Calculated properties

With PBEsol, we obtain for Al₄NiSi [P4/mmm, tetragonal] a bulk modulus B of 101 GPa.

With PBEsol, we obtain for Al₈Cu₂RhTi [P422, tetragonal] a bulk modulus B of 107 GPa.